{"compound": "gas-phase oxidative-addition pathway from RhH(PF3)3 + SiH2Cl2 to RhH2(SiHCl2)(PF3)3", "method": "ωB97X-D3(BJ)", "Hirshfeld charge on the Rh in the product [e]": 0.03}
{"compound": "gas-phase oxidative-addition pathway from RhCl(CO)2 + H2S to RhH(SH)Cl(CO)2", "method": "ωB97X-D3(BJ)", "Hirshfeld charge on the Rh in the product [e]": 0.32}
{"compound": "oxidative addition of HI to Rh(C2H4)2(acac) in the gas phase, giving RhH(C2H4)2(acac)I", "system": "acac: acetylacetonate", "method": "ωB97X-D3(BJ)", "remark": "a species has a lower, rearranged form", "Hirshfeld charge on the Rh in the product [e]": 0.38}